calcium yttrium sulfide CaYS2 [P6_3/mmc, No. 194], (11-20) slab, 3.9 Å film; DFT (LDA); density of states within about 0.2 eV of the Fermi level 0.606 states/eV per atom
ZrTa5Ru6 [P2/m], (001) surface, 6.8 Å film; rMS-RPBEl; density of states within about 0.2 eV of the Fermi level 0.627 states/eV per atom
magnesium tin phosphide MgSnP [P4/nmm, No. 129], (100) slab, 13.1 Å film; r²SCAN+SOC (remark: doubtful); density of states within about 0.2 eV of the Fermi level 0.267 states/eV per atom
Au-Ag compound Au2Ag3, (100)-oriented slab, about 10 Å thick, with Cd for the outermost Ag; DFT-HSE06 (remark: doubtful); density of states within about 0.2 eV of the Fermi level 0.276 states/eV per atom